crystal  symmetry  functional  atomic volume [A^3/atom]
MnZrO3  R3c  r2SCANh  12.1
CoSnO3  P63mc, no. 186  r2SCAN+U  11.7
W2RhZn  Pmma, no. 51  r²SCAN  14.8
GdIn3O6  P21/c  r²SCAN  13.2
PdPt2Au  Cmmm  r²SCAN  15.7
GaHfF7  Cmme, no. 67  r2SCAN+rVV10  11.6
Mo2Se5  C2/m, no. 12  r2SCAN+rVV10  21.9
CaZrSe3  P6/mmm, no. 191  r²SCAN  34.0